Task: estimate the HSE result for interstitial O in InAl7N8 [Cm] (an ordered alloy) (remark: a lower state may be missing; this method missed its lab check).
Answer: highest stable charge 1 e and lowest stable charge -2 e

Task: estimate the HSE result for P on Hf's site in HfSiO4 [I41/amd] (remark: this method missed its lab check).
Answer: highest stable charge 1 e and lowest stable charge -3 e

Q: What does DD-RSH-CAM give for a Zr-for-Sc substitution (Zr_Sc) in ScAl7N8 [#8] (chemically ordered alloy) (remark: a lower state may be missing; a further charge may be stable; this method missed its lab check)?
A: The highest stable charge is 1 e.

Q: What does r2SCAN with HSE06 band edges give for Sr on Al's site in alpha-Al2O3 [R-3c] (remark: a further charge may be stable; this method missed its lab check)?
A: The highest stable charge is 0.00 e and the lowest stable charge is -1 e.